Computed values

Within hybrid DFT (HSE06), NbCoCu4 [F-43m, cubic] is found to have a computed energy gap of 0.00 eV.